- Ge2SiN4 (space group Imma), -2.25% biaxial strain in the (001) plane: r2SCAN E(ε) − E(0) 15.02 meV atom⁻¹, half-trace of the in-plane stress tensor (compression negative) -11.88 GPa
- orthorhombic TaSbV2O10 (space group Amm2): PBEsol+U hole effective mass (harmonic mean over directions) 1.804 m_e
- rhombohedral CuAl4 (space group R-3m): rev-vdW-DF2 DOS within ~0.2 eV of E_F 0.382 states/eV per atom
- Cd3Mg2S4Se (space group R3m): MACE-MPA-0 (machine-learned potential) elastic stiffness c44 12.62 GPa, Poisson's ratio (Voigt–Reuss–Hill average) 0.364, v_L (polycrystal) 4.269 km s⁻¹, transverse sound velocity v_t of the polycrystalline aggregate 1.973 km s⁻¹, elastic Debye temperature θ_D 224.0 K
- rhombohedral COS (carbon oxysulfide) (space group R3m): HSE06+D3 theoretical E_g (direct) 6.373 eV
- monoclinic Al3NPAs (space group Cm): r2SCAN atomic volume 17.1 A^3/atom
- tetragonal Au2CdSiTe4 (space group I-42m): HSE12s theoretical bandgap energy 0.44 eV
- tetragonal CaVNiAs2 (space group I-4m2): PBEsol+SOC theoretical bandgap energy 0.00 eV
- Cs2MgSnCl6 (space group Fm-3m): HSE06 theoretical bandgap energy 3.93 eV
- tetragonal AlBN2 (space group P-4m2), at 2 GPa: r2SCAN atomic volume 8.0 A^3/atom
- trigonal Cs3H2F (space group P-3m1): PBEsol+D3(BJ) hole effective mass (harmonic mean over directions) 1.476 m_e
- trigonal HfPdTe4 (space group P-3m1): rSCAN DOS within ~0.2 eV of E_F 0.278 states/eV per atom
- cubic CrFe4Co (space group F-43m): PBEsol (remark: doubtful) atomic volume 11.0 A^3/atom
- ilmenite-type manganese metastannate: PBEsol (remark: not the ground state) frequency of the lowest Γ-point optical mode (negative values denote imaginary frequencies) 124.3 cm⁻¹
- Au2AgZn (space group C2/m): PBEsol atomic volume 16.2 A^3/atom
- monoclinic SrCa5P3At3 (space group Cm): r2SCAN mean electronic dielectric constant ε_∞ 5.676, orientationally averaged refractive index in the long-wavelength limit 2.382
- wolframite-type scandium orthotantalate (space group P2/c), -3% uniaxial strain along [010], other dimensions held: r2SCAN average nearest-neighbour interatomic distance 1.941 angstrom, minimum first-shell coordination distance d_min of Sc 2.055 angstrom, maximum first-shell Sc–neighbour separation r_max 2.142 angstrom
- tetragonal LaTi2Mn3 (space group P4/mmm): r2SCAN (remark: doubtful) frequency of the lowest Γ-point optical mode (negative values denote imaginary frequencies) 62.17 cm⁻¹
- tetragonal ordered Cs0.5Rb0.5CaSb (space group P4mm): HSE06 atomic volume 42.7 A^3/atom
- rhombohedral AuGeAs (space group R3m): HSE06 theoretical bandgap energy 1.10 eV
- trigonal HfZrSnTe6 (space group P3m1): rVV10 elastic stiffness c33 36.16 GPa, elastic stiffness c44 7.58 GPa, Poisson's ratio (Voigt–Reuss–Hill average) 0.302
- orthorhombic NiAl2 (space group Cmcm): r2SCAN atomic volume 13.1 A^3/atom
- tetragonal BaCa2Al (space group P4/mmm): HSE06 formation energy from the elements -0.04 eV per atom
- InGa3PSbAs2 (space group Pmm2): PET-MAD-S 1.6 (machine-learned potential) formation energy from the elements -0.37 eV per atom